Computed values

[r2SCAN+rVV10] anatase TiO₂(101), fluorinated (5.2 terminal + 5.2 bridging F nm⁻²), with 3.4 O nm⁻² each exchanged for 2 F, cell area 1.16 nm² (remark: a rebuilt layer, which a real surface needn't reach; from a provisional projection): pre-modification mean ICOHP of intact back-bonds to F and O at surface Ti sites that receive 1 added F = -3.99 eV, post-modification mean ICOHP of intact back-bonds to F and O at surface Ti sites with 1 added F = -4.56 eV
[r2SCAN+rVV10] rearranged form of fluorinated hexagonal La₂O₃(0001), with F, after replacing 0.8 O per nm² by 2 F each, cell area 1.20 nm² (remark: from a provisional projection): pre-modification mean ICOHP of intact back-bonds to F and O at surface La sites that receive 1 added F = -3.12 eV, post-modification mean ICOHP of intact back-bonds to F and O at surface La sites with 1 added F = -3.14 eV